formula & space group & functional & Cr magnetic moment [μ_B] \\
\hline
CrCo$_{3}$ & I4/mmm, #139 & r²SCAN & -2.80 \\